{"compound": "In3AsS6", "space_group": "P-1", "method": "r2SCAN+rVV10", "shear modulus [GPa]": 19, "Young's modulus [GPa]": 49}
{"compound": "Cu1 Mn2 O5", "space_group": "No. 15", "method": "r2SCAN+U", "shear modulus [GPa]": 99, "Young's modulus [GPa]": 253}
{"compound": "AuTe2I", "space_group": "Pmma", "method": "r2SCAN+rVV10", "shear modulus [GPa]": 15, "Young's modulus [GPa]": 40}
{"compound": "Te1 V3", "space_group": "No. 223", "method": "DFT (r2SCAN)", "shear modulus [GPa]": 107, "Young's modulus [GPa]": 270}
{"compound": "As1 In1 Te3", "space_group": "No. 14", "method": "DFT (r2SCAN)", "shear modulus [GPa]": 7, "Young's modulus [GPa]": 18}
{"compound": "Zr3Cu4Si2", "space_group": "P-62m", "method": "DFT (r2SCAN)", "shear modulus [GPa]": 84, "Young's modulus [GPa]": 212}
{"compound": "Ir1 K1 Se2", "space_group": "No. 164", "method": "DFT (r2SCAN)", "shear modulus [GPa]": 37, "Young's modulus [GPa]": 92}
{"compound": "Cu1 Fe1 O3", "space_group": "No. 65", "method": "r2SCAN+U", "shear modulus [GPa]": 66, "Young's modulus [GPa]": 176}